1. B2Be2CaFNaO6 [Cc], (010) facet, top layer Be2O (out of Be2B2O2), then F, O, O, B2O (out of Be2B2O2) and O: r²SCAN energy of filled surface states above the top of the valence band 1.12 eV, bulk CBM minus lowest unoccupied surface-state energy 0.26 eV, half the trace of the surface stress tensor (tensile positive) 0.8 N/m
2. Co2H3Mo2NaO10 [C2/m], (001) facet, top layer O, then half a plane of Na and Mo: r2SCAN+U energy of filled surface states above the top of the valence band 0.23 eV, half the trace of the surface stress tensor (tensile positive) -0.5 N/m
3. AlO6SbV [P42nm], (100) facet, top layer 3 O, then AlVSb: r2SCAN+U energy of filled surface states above the top of the valence band 0.95 eV, half the trace of the surface stress tensor (tensile positive) 1.5 N/m
4. Ca4Nb2O9 [P21/c], (10-3) facet, top layer O, then CaNb2O4: r²SCAN energy of filled surface states above the top of the valence band 0.17 eV, half the trace of the surface stress tensor (tensile positive) 0.1 N/m
5. Co3O6Y [C2/m], (10-1) facet, top layer 3 O, then YCo3: r2SCAN+U energy of filled surface states above the top of the valence band 0.47 eV, bulk CBM minus lowest unoccupied surface-state energy 0.41 eV, half the trace of the surface stress tensor (tensile positive) 1.2 N/m
6. Sr2Mg(BO3)2 [C2/m], (20-1) surface, ending in BO over Sr: r²SCAN energy of filled surface states above the top of the valence band 0.70 eV, bulk CBM minus lowest unoccupied surface-state energy 0.24 eV, half the trace of the surface stress tensor (tensile positive) 2.0 N/m
7. BaO4SiZn [P63], (11-20) facet, top layer half a plane of Ba, then O: r²SCAN energy of filled surface states above the top of the valence band 0.52 eV, bulk CBM minus lowest unoccupied surface-state energy 0.16 eV, half the trace of the surface stress tensor (tensile positive) 0.8 N/m
8. CdCsLiO7P2 [Pmc21], (210) facet, top layer half a plane of O, then half a plane of Cs2Li4O4, half a plane of O and O: r²SCAN energy of filled surface states above the top of the valence band 1.33 eV, bulk CBM minus lowest unoccupied surface-state energy 0.42 eV, half the trace of the surface stress tensor (tensile positive) -0.3 N/m
9. Cs2N12Zn [Pca21], (010) facet, top layer Cs (out of Cs2N2), then half a plane of N, half a plane of N, half a plane of N, CsN2 (out of Cs2N2) and N: r²SCAN energy of filled surface states above the top of the valence band 0.55 eV, half the trace of the surface stress tensor (tensile positive) 0.2 N/m
10. Ba6Cl2O12PtRu2 [P-3m1], (01-11) facet, top layer O, then Ba and BaO2Cl: r²SCAN energy of filled surface states above the top of the valence band 0.26 eV, half the trace of the surface stress tensor (tensile positive) 1.0 N/m
11. Al3CaLaO7 [P21], (100) facet, top layer half a plane of La, then Ca: r²SCAN energy of filled surface states above the top of the valence band 0.28 eV, half the trace of the surface stress tensor (tensile positive) -2.0 N/m
12. Ba2FFeO3 [P4/nmm], (102) facet, top layer half a plane of O, then Fe, half a plane of Ba, O, half a plane of O and F: r2SCAN+U energy of filled surface states above the top of the valence band 0.18 eV, bulk CBM minus lowest unoccupied surface-state energy 0.43 eV, half the trace of the surface stress tensor (tensile positive) 0.9 N/m